Simulation summary

Compound	Case	Theory	Remark	C_Q(⁶⁷Zn) [MHz]	Asymmetry η_Q of the quadrupole coupling tensor
amorphous InGaZnO4	Zn atom (bonded to 6 O; 2.58 Å from the defect) at interstitial H (charge +1; as a hydroxyl; nearest metals Zn at 2.3 Å, Zn at 2.3 Å, Zn at 2.6 Å, Zn at 2.6 Å and In at 2.8 Å)	DFT-r2SCAN	such values missed their lab check; a learned potential made the glass	-22.5	0.43